DFT results

compound; symmetry; theory; remark; result
IrCo8; I4/mmm; DFT (r2SCAN); -; "C13 173.2 GPa; C33 273.5 GPa; C44 157.9 GPa; maximum atom-resolved spin moment 1.993 μ_B; νH 0.291; polycrystalline P-wave velocity 5.693 km s⁻¹"
LaNbMnGe2; I-4m2; DFT-PBEsol; -; "C13 68.89 GPa; C33 152.5 GPa; C44 62.47 GPa; maximum atom-resolved spin moment 2.665 μ_B; νH 0.300"
MgAg2GeSe4; I-4; DFT-PBEsol; -; "C13 48.31 GPa; C33 65.16 GPa; C44 19.23 GPa; νH 0.377; polycrystalline P-wave velocity 3.775 km s⁻¹; isotropic aggregate VS 1.675 km s⁻¹"
Y3Fe2B2N3; I4/mmm; DFT-PBEsol; -; "C13 97.85 GPa; C33 409.9 GPa; C44 114.0 GPa; maximum atom-resolved spin moment 1.381 μ_B; νH 0.255; polycrystalline P-wave velocity 7.528 km s⁻¹"
TiV; P4/nmm; DFT-PBEsol; -; "C13 107.6 GPa; C33 197.1 GPa; C44 20.90 GPa; νH 0.386; polycrystalline P-wave velocity 5.839 km s⁻¹; isotropic aggregate VS 2.516 km s⁻¹"
Sc2AsSe; R-3m; DFT-PBEsol; -; "C13 61.94 GPa; C33 140.7 GPa; C44 74.34 GPa; νH 0.238; polycrystalline P-wave velocity 5.691 km s⁻¹; isotropic aggregate VS 3.337 km s⁻¹"
MnCo5Ga2; I4/mmm; DFT-PBEsol; -; "C13 174.6 GPa; C33 267.0 GPa; C44 137.2 GPa; maximum atom-resolved spin moment 2.807 μ_B; νH 0.317; polycrystalline P-wave velocity 5.937 km s⁻¹"
Li2PdI6; P-31m; rVV10; -; "C13 8.10 GPa; C33 23.18 GPa; C44 0.44 GPa; νH 0.385"
ScSbSe3; R3m; DFT (LDA); -; "C13 21.20 GPa; C33 62.36 GPa; C44 23.41 GPa; νH 0.241"
WRu3; I4/mmm; DFT-PBEsol; -; "C13 248.3 GPa; C33 519.0 GPa; C44 235.2 GPa; νH 0.267; polycrystalline P-wave velocity 6.360 km s⁻¹; isotropic aggregate VS 3.588 km s⁻¹"
Mg2Al2S2Se3; P-3m1; rVV10; -; "C13 16.13 GPa; C33 60.70 GPa; C44 12.78 GPa; νH 0.274"
MgPbSe2; R3m; DFT-PBEsol; -; "C13 38.28 GPa; C33 118.5 GPa; C44 29.97 GPa; νH 0.304; polycrystalline P-wave velocity 3.700 km s⁻¹; isotropic aggregate VS 1.962 km s⁻¹"
Ca2MnIr4P3; P-4m2; DFT-PBEsol; not the ground state; "C13 134.3 GPa; C33 288.9 GPa; C44 71.86 GPa; maximum atom-resolved spin moment 1.616 μ_B; νH 0.325"
Zn5SeTe4; I-4m2; DFT-PBEsol; -; "C13 41.99 GPa; C33 72.85 GPa; C44 33.02 GPa; νH 0.297; polycrystalline P-wave velocity 3.884 km s⁻¹; isotropic aggregate VS 2.088 km s⁻¹"
SrCaAg; I4mm; DFT-PBEsol; -; "C13 16.34 GPa; C33 37.43 GPa; C44 14.94 GPa; νH 0.276; polycrystalline P-wave velocity 3.256 km s⁻¹; isotropic aggregate VS 1.811 km s⁻¹"
HfPd2Cu; I4/mmm; DFT-PBEsol; -; "C13 149.3 GPa; C33 277.9 GPa; C44 89.06 GPa; νH 0.328; polycrystalline P-wave velocity 4.751 km s⁻¹; isotropic aggregate VS 2.403 km s⁻¹"